Computed values

Task: estimate the MACE-MPA-0+D3(BJ) (machine-learned potential) result for a neutral vacant Nb site (4-fold site) in monoclinic Nb2O8ScY [P2] (24-atom cell, μi = μi(pure element)).
Answer: defect formation energy 16.33 eV

Task: estimate the LAK result for a neutral vacant Pt site in cubic yttrium platinum bismuthide (YPtBi) [F-43m] (24-atom cell, μi = μi(pure element)) (remark: doubtful: it includes the strain energy of another functional's geometry).
Answer: defect formation energy 1.77 eV

Q: What does DFT (PBEsol) give for neutral O in an interstitial position in chalcopyrite copper aluminum disulfide (32-atom cell, μi = μi(pure element)) (remark: doubtful)?
A: The defect formation energy is -0.81 eV.

Q: What does r2SCAN meta-GGA give for a neutral Zn vacancy in smithsonite (ZnCO3) [R-3c] (40-atom cell, from the pure elements)?
A: The defect formation energy is 6.23 eV.

Task: estimate the PET-OMAD-S (machine-learned potential) result for a neutral Si-on-Ti antisite (next to 3 Ge and 7 Si) in Ti2GeSi3 [C2] (36-atom cell, from the pure elements).
Answer: defect formation energy 3.86 eV

Q: What does AM05 give for a neutral vacant Bi site in zinc blende gallium bismuthide (32-site supercell, μ_Ga at the Ga-rich limit) (remark: doubtful: it includes the strain energy of another functional's geometry)?
A: The defect formation energy is 2.11 eV.

Q: What does RPBE give for a neutral H interstitial in Si2CGe [P3m1] (32-atom cell, from the pure elements) (remark: doubtful: it includes the strain energy of another functional's geometry)?
A: The defect formation energy is 0.84 eV.

Task: estimate the RPBE+D3 result for neutral Li in an interstitial position in monoclinic GeN4SiSn [Cc] (28-atom cell, μi = μi(pure element)) (remark: doubtful: it includes the strain energy of another functional's geometry).
Answer: defect formation energy 2.06 eV

Q: What does DFT (PBEsol) give for a neutral vacant Al site in trigonal AlGeHSr [P3m1] (36-atom cell, μi = μi(pure element))?
A: The defect formation energy is 2.70 eV.

Q: What does DFT (PBE) give for a neutral H interstitial in ScCo2 [Fd-3m] (24-atom cell, Co-rich)?
A: The defect formation energy is 0.11 eV.

Task: estimate the DFT (PBEsol) result for the neutral C self-interstitial in trigonal C2NNbW2 [P3m1] (24-atom cell, μi = μi(pure element)) (remark: doubtful: it includes the strain energy of another functional's geometry).
Answer: defect formation energy 4.39 eV

Task: estimate the vdW-DF2 result for a neutral vacant Al site (site 4 of 4) in triclinic Al9NbTi2 [P-1] (24-atom cell, μi = μi(pure element)) (remark: doubtful: it includes the strain energy of another functional's geometry).
Answer: defect formation energy 1.89 eV